Q: What does DFT (PBEsol) give for the band of the bend of OH bonded to two Al and Hf (the lower in wavenumber of 2 such; one mode per cell) at the reacting site after the step O-H* + HfI4 → O-HfI3* + HI on hydroxylated (0001) surface of α-Al2O3 at a bridging OH coverage of 15.3 nm⁻² (cell area 1.4 nm²) (remark: such values missed their lab check in r2SCAN+rVV10; the product may have lower forms)?
A: The harm. freq. is 1061 cm⁻¹.

Task: estimate the r2SCAN+rVV10 result for the band of the bend of SiH bonded to three C (8 modes per cell) at the reacting site after the step Si-H* + MoO2Cl2 → Si-MoO2Cl* + HCl on 4H-SiC(0001), with one H on each top Si atom (1.0 nm² cell) (remark: the product may have lower forms; less sure, as it couples to atoms that were held).
Answer: intensity-weighted average harmonic wavenumber 794 cm⁻¹ and harmonic frequency with H replaced by D 595 cm⁻¹

Q: What does r2SCAN meta-GGA give for the nitrogen-hydrogen pair (N(Se)–H(i)) in 2H-WSe2 (space group P6_3/mmc, hexagonal) (2H polytype, at the measured lattice, charge 0, C3v symmetry, local vibrational mode: the 5th highest of 5, mostly of atoms other than the defect's H and N, in a phonon gap) (remark: its lab check passed, but had no case like this)?
A: The harm. freq. is 153 cm⁻¹.

Q: What does r2SCAN+rVV10 give for a gain peak (mostly the Si-H stretch of SiH bonded to four Si) in the infrared difference spectrum (after less before, reacting groups only, field normal to the surface, 20 cm-1 line width) of the step Si2H6(g) → Si2H5* + H* (at an adatom and the nearest rest atom (bare Si and bare Si)) on clean Si(111)-2×2 with adatoms (cell area 1.5 nm²) (remark: the product may have lower forms)?
A: The harm. freq. is 2119 cm⁻¹.